DFT results

We ran DFT-PBEsol on Rb3CrBr6 (space group I4/mmm, No. 139) and found that its largest on-site spin moment is 2.883 μB.